According to DFT-r2SCAN, a molecule of O$_{2}$ occupying an interstice of an amorphous InGaZnO$_{4}$ network quenched at 3 kelvin per picosecond (at a site beside a void where it rests at charge 0 as a triplet O2 molecule, with O bonded to no metal, and O bonded to no metal) (remark: a learned potential made the glass; not checked against measurements, and a related check on crystals missed; one site in one model) has a (-2/0) defect level below the bottom of the conduction band of 0.28 eV, a (-1/0) defect level below the bottom of the conduction band of 0.36 eV and a (-2/-1) defect level below the bottom of the conduction band of 0.19 eV.